Computed values

We ran r2SCAN on Ti impurity at a Σ19 [1-10](331) symmetric tilt GB in fcc Cu (solute on the most highly compressed Cu site, 1.11 nm² of boundary per solute atom) (remark: this method missed its lab check) and found that its segregation energy from a substitutional site in bulk Cu (negative if bound) is 0.12 eV.